{"formula": "Cd2Ta2O7", "sg": "C2/m", "xc": "SevenNet-l3i5 (machine-learned potential)", "formation energy [eV per atom]": -2.22}
{"formula": "hexagonal sodium tantalum vanadium selenide (Na₂TaVSe₄)", "sg": "P-6m2, No. 187", "xc": "optPBE-vdW", "remark": "doubtful: it includes the strain energy of another functional's geometry", "formation energy [eV per atom]": -0.91}
{"formula": "BaAg2GeSeS3", "sg": "Cm", "xc": "revTPSS", "remark": "doubtful: it includes the strain energy of another functional's geometry", "formation energy [eV per atom]": -0.75}
{"formula": "Zr4CoNiPt2", "sg": "Pm", "xc": "MACE-MPA-0 (machine-learned potential)", "formation energy [eV per atom]": -0.72}
{"formula": "monoclinic calcium palladium antimonide (Ca₂Pd₆Sb)", "sg": "C2/m, No. 12", "xc": "r²SCAN-L", "remark": "doubtful: it includes the strain energy of another functional's geometry", "formation energy [eV per atom]": -0.60}
{"formula": "orthorhombic Ag₂Au₆Sn intermetallic", "sg": "Imm2, No. 44", "xc": "HSE06", "formation energy [eV per atom]": -0.04}
{"formula": "Hf2ZrTaS8", "sg": "C2/m", "xc": "rev-vdW-DF2", "remark": "doubtful: it includes the strain energy of another functional's geometry", "formation energy [eV per atom]": -1.65}
{"formula": "cubic ZnInSn intermetallic", "sg": "F-43m, No. 216", "xc": "HSE06", "remark": "doubtful: it includes the strain energy of another functional's geometry", "formation energy [eV per atom]": 0.09}